Crystal  Space group  System  Functional  Remark  Result
tetragonal P4mm PbZr0.5Ti0.5O3(001) ferroelectric capacitor with Ni(001) electrodes under short-circuit boundary conditions  -  16 cation planes thick, ending in (Zr,Ti)O2 below and PbO above, ordered alloy, fcc Ni strained to fit the film, single domain, at the top electrode  LDA on r2SCAN+rVV10 geometries  the same calculation in r2SCAN+rVV10 missed its lab check; an interface reacted; carriers spilled into the film in r2SCAN+rVV10, so barriers and fields reflect a pinned band edge, not the interface; includes any change in the interface's bonding  change in the interfacial barrier EC − EF on ferroelectric switching (P away from minus toward the electrode) 0.12 eV
P replacing Ru at the Σ7 (321) symmetric tilt boundary about [-111] in CsCl-type RuAl  -  solute swapped for a Ru atom 1.3 Å from the plane of the boundary, one per 1.00 nm² of boundary area  r2SCAN  not checked against measurements; the solute relaxes over 1 Å off that site  segregation energy from substitutional solution in the RuAl bulk (negative when the solute is bound) -1.01 eV
amorphous In-Ga-Zn oxide (In:Ga:Zn = 2:1:2)  -  Zn atom (with a share of the trapped electrons; neighbours O at 1.89, 2.04 and 2.07 Å; nearest metal In at 2.56 Å; 2.62 Å from the defect) at interstitial H (charge -1; as a hydroxyl; nearest metals Zn at 2.6 Å, Zn at 2.7 Å, In at 2.7 Å, Ga at 3.0 Å and Zn at 3.2 Å)  HSE06 on r2SCAN geometries  such values missed their lab check; a learned potential made the glass; it may ionize in a larger cell; metals trap two of the electrons, and in HSE06 such forms are almost never as stable as charge +1; includes a lasting rearrangement of the glass  electric quadrupole interaction constant C_Q(⁶⁷Zn) 27.8 MHz; quadrupolar asymmetry parameter ηQ 0.54
bare Ir(111)  -  C atom (in C14H17Ru; bonded to H, 2 C and Ru, and to Ir of the surface) of the adsorbed product of the step Ru(EtCp)2 → C14H17Ru* + H* (Ru(EtCp)2 dissociates at a C-H bond of an ethyl's CH3), coverage 0.98 per nm²  r2SCAN ΔSCF on r2SCAN+rVV10 geometries  not checked against measurements; the product may have lower forms  core-level C 1s binding-energy shift (relative to C bonded to H, 2 C and Ru in gaseous Ru(EtCp)2, the lower in binding energy of 2 such, after adding the adsorbate-free surface's work function) 0.29 eV; initial-state part of the C 1s shift (relative to C bonded to H, 2 C and Ru in gaseous Ru(EtCp)2, the lower in binding energy of 2 such, after adding the adsorbate-free surface's work function) 2.36 eV; final-state (screening) part of the C 1s shift (relative to C bonded to H, 2 C and Ru in gaseous Ru(EtCp)2, the lower in binding energy of 2 such, after adding the adsorbate-free surface's work function) -2.07 eV
(110)-oriented VC surface  Fm-3m, #225  V atom 1.52 Å beneath the outermost atom of a slab with a stepped cut, thickness 16.1 Å, in-plane cell 4.14 Å × 5.86 Å  r2SCAN  r2SCAN probably overstates the clean faces' magnetism; the slab has begun to turn into another phase  Bader effective charge Q 1.52 e; shortest V-C interatomic distance 1.938 angstrom
a C dangling bond (backed by three C) near the interface of SiO2 on diamond(111)  -  0.7 Å into the diamond from interface 1, total charge 0, reaction: C• + H2O → C-OH + H  HSE06 + transition-state theory with a kT/h prefactor  one path at one site in one model; not checked against measurements  log10 of the forward rate constant (s⁻¹) from the ZPE-corrected barrier at 125 °C -25.7; log10 of the forward rate constant (s⁻¹) from the ZPE-corrected barrier at 400 °C -9.7; log10 of the ZPE-corrected reverse rate constant in s⁻¹ at 125 °C 2.3; log10 of the ZPE-corrected reverse rate constant in s⁻¹ at 400 °C 6.9
gas-phase dissociative electron attachment e⁻ + ZnCpCl → ZnCp⁻ + Cl  -  -  CCSD(T)//ωB97X-D3(BJ)  not checked against measurements  thermochemical threshold Eth(0 K) 2.69 eV
*(CH3)2NNH2 → *CH3N(CH2)NH2 + *H on CO*-precovered Rh(111), 9.9 CO* nm⁻²  -  surface cell area 1.01 nm²  harmonic transition-state theory on optB88-vdW//rev-vdW-DF2  the same calculation in rev-vdW-DF2 missed its lab check on clean surfaces' barriers; the layer rearranges into a higher form than its reference, and a lower one may exist; may be too fast, as any rise to the separated fragments isn't counted  log10 of the rate constant of the forward reaction in s⁻¹ at 200 °C 7.2; log10 of the rate constant of the forward reaction in s⁻¹ at 300 °C 8.5; log10 of the rate constant of the forward reaction in s⁻¹ at 400 °C 9.3
Ru(0001) fully covered with fcc-site H  -  intact adsorbed SiMe2(NMe2)2, areal coverage of 0.99 per square nanometer  r2SCAN on r2SCAN+rVV10 geometries  at best metastable, as a reacted form is lower  Φ (with adsorbate) 4.18 eV
amorphous In-Ga-Zn oxide (In:Ga:Zn = 1:1:4)  -  In atom (bonded to 4 O and 1 H; to 5 O without the defect; 1.89 Å from the defect) at an O vacancy holding two H (charge 0; as two H on metals; the missing O was bonded to 2 In and 2 Zn; nearest metals In at 2.0 Å, Zn at 2.1 Å, Zn at 2.2 Å, In at 2.9 Å and Ga at 3.1 Å)  r2SCAN  not checked against measurements; a learned potential made the glass; with the core hole its sign may differ  In 1s binding energy shift without final-state effects, relative to the In average in the defect-free film 0.05 eV; change in the atom's initial-state In 1s binding energy on introducing the defect 0.35 eV
α-cristobalite SiO2(101) slab with single (Q3) silanols at a coverage of 4.9 nm⁻²  -  C atom (in CHO2Ru; bonded to H and 2 O) of the adsorbed product of the step O-Ru(C5H5)* + HCOOH → O-Ru(O2CH)* + CpH (earlier: RuCp2 binds at O-H and loses Cp as CpH), areal coverage of 0.61 per square nanometer  r2SCAN ΔSCF on r2SCAN+rVV10 geometries  its lab check passed, but had no case like this; the product may have lower forms; less sure, as electrons probably drifted into a level that the hole pulls down  C 1s binding energy (referenced to the vacuum level of the adsorbate-free surface, calibrated to one measured line) 293.89 eV
hydroxylated (0001) surface of α-Al2O3 with a bridging OH density of 15.3 nm⁻²  -  surface O atom (bonded to 2 Al, and to Al of the adsorbate; accepting an H bond from O; level with the adsorbate-free surface's top heavy atom) beside the adsorbed product of the step O-AlH2(NEtMe2)* + H2O → O-AlH(OH)(NEtMe2)* + H2 (earlier: AlH3(NEtMe2) binds at O-H and loses H as H2), areal coverage of 0.73 per square nanometer  r2SCAN on r2SCAN+rVV10 geometries  the product may have lower forms  Q_Bader of O (ground state) -1.64 e; Bader charge of O with the core hole (hole charge included) -0.93 e
clean Al(111)  -  Cl atom (bonded to Mo, and to Al of the surface; one of 4 alike) of intact adsorbed MoCl5, areal coverage of 0.91 per square nanometer  PBEsol ΔSCF on r2SCAN+rVV10 geometries  not checked against measurements; may be in another magnetic state  Cl 2p3/2 BE shift (after adding the work function of the surface without adsorbates, reference: Cl attached to H in HCl vapor) -4.99 eV
adlayer of dmap on Ni/Si-terminated NiSi(010) (axes b < a < c)  -  1.73 nm² cell, dmap: 1-dimethylamino-2-propoxide  r2SCAN+rVV10//rev-vdW-DF2  not checked against measurements  adlayer energy of formation normalised per adsorbate, 0.6 adsorbates per nm², reference gases CH4, H2O, NH3 and H2 2.37 eV; adlayer energy of formation normalised per adsorbate, 1.2 adsorbates per nm², reference gases CH4, H2O, NH3 and H2 2.41 eV; adlayer energy of formation normalised per adsorbate, 1.7 adsorbates per nm², reference gases CH4, H2O, NH3 and H2 2.67 eV; adlayer energy of formation normalised per adsorbate, 2.3 adsorbates per nm², reference gases CH4, H2O, NH3 and H2 2.88 eV; adlayer energy of formation normalised per adsorbate, 2.9 adsorbates per nm², reference gases CH4, H2O, NH3 and H2 3.15 eV; adlayer energy of formation normalised per adsorbate, 3.5 adsorbates per nm², reference gases CH4, H2O, NH3 and H2 3.38 eV
Re atom inserted into amorphous Ti38B25N37  -  relaxed from the largest voids, site-averaged  PBEsol on r2SCAN geometries  the same calculation in r2SCAN missed its lab check; a learned potential made the glass; other atoms move most in some hops; single hops understate the barrier to diffusion  minimum migration energy for one hop 1.93 eV; solution energy at the easiest hop's saddle against bulk Re 2.44 eV
amorphous In-Ga-Zn oxide (In:Ga:Zn = 10:1:1)  -  O atom (bonded to 3 In and 1 Zn; 3.67 Å from the defect) at an O vacancy (charge +2; the missing O was bonded to 3 In; nearest metals In at 1.8 Å, In at 2.4 Å, In at 2.5 Å, In at 3.2 Å and In at 3.3 Å)  r2SCAN  such values missed their lab check; a learned potential made the glass  oxygen-17 quadrupolar coupling C_Q 3.60 MHz; quadrupolar asymmetry parameter ηQ 0.10